## low quartz (silica), Zr-Zr pair (ZrSi–ZrSi), charge +1, spin 1/2, about C1 symmetry, nucleus: Zr with 4 O at 1.91 to 2.10 Å, part of the defect, 2.1 Å from the atom with the most spin
DD-PBE0 on HSE06 geometries results
remark: the isotropic part lacks core polarization
anisotropic component (A∥ − A_iso)/2 of the ⁹¹Zr hyperfine tensor: -4.30 MHz

## the reaction H2* → 2 H* on Rh(111) precovered with 2.5 (MeCp) per nm², 1.57 nm² cell
harmonic transition-state theory on rev-vdW-DF2 results
remark: this method missed its lab check on clean surfaces' barriers; no saddle, as the path falls straight to the products
log10(k_rev/s⁻¹) at 300 °C, per site at unit coverages: 6.9

## amorphous In-Zn mixed oxide with a molar In-to-Zn ratio of 5:1, In atom (bonded to 5 O; to 6 O without the defect; 2.47 Å from the defect) at an O vacancy with one H 2.8 Å away (charge -1; as H on metal; the missing O was bonded to 2 In and 1 Zn; the metals nearest to the vacant site are In at 1.8 Å, Zn at 1.9 Å, In at 2.5 Å, Zn at 2.7 Å and In at 3.6 Å)
r2SCAN results
remark: not checked against measurements; a learned potential made the glass; it may ionize in a larger cell; metals trap two of the electrons, and in HSE06 such forms are almost never as stable as charge +1; without the cell's charged background, about 0.2 eV higher per unit of positive charge; with the core hole its sign may differ
In 1s binding energy shift in the initial-state approximation, relative to the In mean in the pristine film: 0.18 eV
defect-induced initial-state shift in the In 1s binding energy of the same atom: 0.64 eV

## transition state of the gas-phase insertion MoCp2Cl2 + SiF2 → Mo(SiClF2)Cp2Cl, on the singlet surface
ωB97X-D3(BJ) results
remark: spin-contaminated
Mo-Cl distance (breaking bond): 2.93 Å
bond order (Mayer) of the Mo–Cl bond undergoing cleavage: 0.36
r(Mo–Si) for the bond being formed: 3.21 Å
Mayer bond order of the forming Mo-Si bond: 0.45
r(Si–Cl) for the bond being formed: 2.19 Å
Mayer bond order of the forming Si-Cl bond: 0.85

## SiH2(NHtBu)2 adsorbed on bare Ta(110), coverage 0.81 per nm², reacted: split into SiC8H21N2 (on Ta) and H (on Ta), 1 Si-H bond opened
vdW-DF2 results
remark: the same calculation in r2SCAN+rVV10 missed its lab check; other products may be lower
reactive adsorption energy E_ads vs. gas-phase adsorbate (more negative = stronger binding): -2.26 eV

## (110) face of bare tungsten, ordered monolayer of the carboxylic acid C3H6O2 (R-COOH → RCOO* + ½ H2, R = ethyl), 3.54 molecules/nm², 1 per cell
optB88-vdW on rev-vdW-DF2 geometries results
remark: this kind of calculation missed its lab check; such changes were mostly too negative; noisy by about 0.05 eV; a carboxylate has bent over, and binds through its carbon too
coating-induced work function change: -1.04 eV

## [Co(C2H7O7P2)(H2O)4]²⁺(aq) ⇌ [Co(C2H6O7P2)(H2O)4]⁺(aq) + H⁺(aq), ligand, in any protonation state: 1-hydroxyethane-1,1-diphosphonate
ωB97M-V/C-PCM//B3LYP-D4 with no outer waters and a literature proton hydration energy results
remark: the same calculation in ωB97M-V/SMD missed its lab check
pKa value at 25 °C: -12.3

## silicon (Fd-3m), Te on Si's site at the perfect screw dislocation, Burgers vector 1/2⟨110⟩, line along ⟨110⟩, core structure: glide set, reconstructed with a double period, one defect per 15.4 Å of line
r2SCAN results
remark: not checked against measurements
core-site defect level (+1/0) above bulk E_v: 0.33 eV
+2/+1 charge-state transition energy in the bulk crystal, away from the dislocation, referenced to the bulk valence band edge: 0.42 eV
+1/0 charge-state transition energy in the bulk crystal, away from the dislocation, referenced to the bulk valence band edge: 0.67 eV

## HfO2:La (Pca2₁, La on 12.5% of cation sites, 3.12% of O sites vacant for charge balance), dopants filling adjacent (010) cation planes in turn, fully relaxed Hf28La4O62 supercell, single-domain, x_1 along the long axis and x_3 along P, with P referenced to fluorite
PBEsol results
remark: not checked against measurements
33 component of the piezoelectric strain tensor d: -2.9 pm/V
31 component of the piezoelectric strain tensor d: -1.5 pm/V
32 component of the piezoelectric strain tensor d: -2.8 pm/V
15 component of the piezoelectric strain tensor d: -2.0 pm/V
24 component of the piezoelectric strain tensor d: 6.0 pm/V
piezoelectric strain coefficient d33,f of a laterally clamped film, along c: -4.29 pm/V

## gas-phase dissociative ionization e⁻ + SnEt2Cl2 → SnEtCl2 + C2H5⁺ + 2 e⁻
CCSD(T)//ωB97X-D3(BJ) results
remark: not checked against measurements
thermodynamic energy threshold E_thr at 0 K: 10.87 eV

## a free-standing (101) film of 8 cation layers cut from polar orthorhombic (Pca21) Hf0.5Zr0.5O2, polar axis c, Hf and Zr in alternate planes, with 1 × (O added as a peroxide) on each face per 37 Å² cell
LDA on r²SCAN+rVV10 geometries results
remark: not checked against measurements; includes the effect of the field from its faces' net charge; it may have no barrier to the lower form; only metastable
surface excess energy per unit area relative to the parent crystal and gaseous O2 at 0 K, averaged over both sides: 1.702 J/m2
energy measured from the monoclinic (P21/c) bulk and a reservoir of free O2 at 0 K: 531.9 meV per cation

## A-type lanthanum oxide, Cu-on-La substitution (CuLa), charge -1, spin 1/2, about Cs symmetry, nucleus: O with 1 Cu at 2.05 Å and 3 La at 2.35 to 2.38 Å, 2.05 Å from the atom with the most spin
r²SCAN on HSE06 geometries results
remark: in a test radical the isotropic part was over 25% off the all-electron value
isotropic hyperfine interaction with the oxygen-17 nucleus: -47.5 MHz
¹⁷O anisotropic hfi parameter (A∥ − a)/2: -17.2 MHz

## freestanding HfO2 membrane with (001) faces and 6 cation layers, derived from the monoclinic P21/c polymorph, (2×1) slab cell, clean, 1 Be-for-Hf substitution and 1 V_O per 53 Å² surface unit cell, dopants in the surface cation plane
one-shot HSE06 on r²SCAN+rVV10 orbitals and geometries results
remark: not checked against measurements
energy of solution per Be ion, wurtzite BeO taken up, monoclinic HfO2 given off: 0.544 eV per Be

## wurtzite-type GaN with zinc substituted on 16.7% and zirconium on 16.7% of the cation sites, Ga32Zn8Zr8N48 SQS (one configuration), (0001) film strained biaxially by 0%, homogeneous +P to -P or reverse switching through the layered hexagonal structure
PBEsol results
remark: not checked against measurements
ferroelectric switching energy barrier: 341.6 meV per formula unit
energy offset of the reversed-polarization state from the starting state, without dopant migration: -4.1 meV per formula unit
P_s = ΔP/2 along the c axis: 121.3 μC cm⁻²

## beta-silicon nitride, Ag-on-Si substitution (AgSi), charge +1, spin 2, about Cs symmetry, nucleus: Ag with 4 N at 2.02 to 2.05 Å, part of the defect, 2.03 Å from the atom with the most spin
r²SCAN on HSE06 geometries results
remark: the ground state is unsure
local spin population from Voronoi analysis: 0.655 electrons

## gaseous Mo(allyl)(CO)2, name: (allyl)dicarbonylmolybdenum
binary-encounter-Bethe (BEB) theory on G0W0 levels//ωB97X-D3(BJ) results
remark: not checked against measurements; a ground state's spin is unsure
total EI cross section (8 eV): 0.249 Å²
total EI cross section (10 eV): 1.37 Å²
total EI cross section (12 eV): 2.66 Å²
total EI cross section (15 eV): 4.77 Å²
total EI cross section (20 eV): 9.20 Å²
total EI cross section (30 eV): 15.4 Å²

## SiO2 on a 4H-SiC(1-100) substrate, C atom (bonded to 4 Si at 1.85 to 2.14 Å; 3.0 Å from the defect's centre; 3.8 Å into the 4H-SiC from the interface) at a C vacancy (charge -2; 5.6 Å into the 4H-SiC from the interface) in a stack
r²SCAN ΔSCF on HSE06 geometries results
remark: atoms' shifts narrowly missed their lab check; one small model of the interface
C 1s binding energy shift with respect to the average in the interior of defect-free 4H-SiC: -1.38 eV

## gallium nitride, W interstitial defect (W(i)), charge +1, spin 1/2, about Cs symmetry, nucleus: Ga with 4 N at 1.93 to 1.95 Å, 4.96 Å from the atom with the most spin, mean of 2 alike
r²SCAN on HSE06 geometries results
remark: the isotropic part lacks core polarization; in a test radical the isotropic part was over 25% off the all-electron value
Fermi contact term for ⁶⁹Ga: 9.76 MHz
Ga-69 dipolar hyperfine constant A_dip (A∥ = A_iso + 2A_dip): 0.85 MHz

## H2O2-induced oxidation in water of the Ge–Si linkage in a Ge(OH)F2–SiH3 cluster representing SiGe, 1 M etchant, +3 explicit H2O, multi-step oxidation
ωB97M-V/C-PCM//B3LYP-D4 results
remark: this method missed its lab check; the change with temperature is unreliable; probably too high, as this functional overestimates saddles with a long O-O bond; ωB97M-V's barriers for Ge and SiGe are far above those from measured etch rates
log10 of the pseudo-first-order Eyring rate constant per bond in s⁻¹ at 80 °C and 1 mol/L etchant: -0.2

## cubic yttrium oxide (Ia-3), H-H pair (H(i)–H(i)), charge 0, C1 symmetry, local vibrational mode: the 3rd highest of 6
r2SCAN results
remark: the structure may be metastable in r2SCAN
mode localization (kinetic energy fraction) on the defect's H atom closest to Y: 0.98
tilt of the mode eigenvector away from a ⟨110⟩ direction at the defect H closest to Y: 7 degrees

## layered hexagonal (held flat) Zn0.67Mg0.33O with uncompensated vacancies on 4.17% of the O sites, stress-free, one quasi-random Zn32Mg16O46 cell
HSE06 on r²SCAN+rVV10 geometries results
remark: this method missed its lab check
calculated band gap E_g (counting any defect levels): 2.5 eV

## an extra Ga atom in amorphous Ru70Ta30, relaxed from the largest voids, mean over sites
r2SCAN results
remark: this method missed its lab check; a learned potential made the glass; other atoms move most in some hops; single hops understate the barrier to diffusion
single-hop diffusion barrier, easiest hop: 1.50 eV

## zinc-blende SiGe (F-43m), vacancy-P pair (VGe–PSi), ordered alloy, total magnetic moment 0 μB for q = -1 and 1 μB for q = -2
r2SCAN results
remark: the same atoms are lower as another defect; one charge would lose its carrier to a band; this method missed its lab check
(-/2-) double acceptor level above the valence band: 0.82 eV
(-/2-) double acceptor level below the conduction band: -0.04 eV

## baddeleyite (zirconia), F-Nb pair (F(i)–Nb(Zr)), charge -2, spin 1, about C1 symmetry, nucleus: Zr with 7 O at 2.08 to 2.25 Å, 3.51 Å from the atom with the most spin
r²SCAN on HSE06 geometries results
remark: hardly checked against measurements for such a metal; the isotropic part is numerically unsure by about 3 MHz; the isotropic part lacks core polarization; in a test radical the isotropic part was over 25% off the all-electron value
⁹¹Zr Fermi contact term A_iso: -3.10 MHz